Computed values

With r2SCAN+rVV10, we obtain for NiAu4S3 in P-1 a net moment of 0.00 μB/atom.